r²SCAN predicts that a Pt3Ga/AlAs (110) stack has a γ_int of 0.23 J m-2.
r²SCAN gives a Ni3Si/4H-SiC (000-1) stack a γ_int of 1.48 J m-2.
r²SCAN predicts that a Ti5Si3/ZnS (110) stack has a γ_int of 0.11 J m-2.
r²SCAN predicts that a NbSn2/Ge (100) stack has a γ_int of 0.88 J m-2.
r²SCAN gives a LaGa2/3C-SiC (100) stack a γ_int of 1.32 J m-2.
r²SCAN predicts that a NbPt2/6H-SiC (0001) stack has a γ_int of 1.45 J m-2.
r²SCAN gives a ScGa2/CdZnTe2 (001) stack a γ_int of 0.09 J m-2.
r²SCAN predicts that LaSe on Ge(001) has a γ_int of 0.60 J m-2.